Computed values

[DFT-HSE06] RbMg4BiSb2 [P4/mmm, no. 123]: computed electronic band gap = 1.04 eV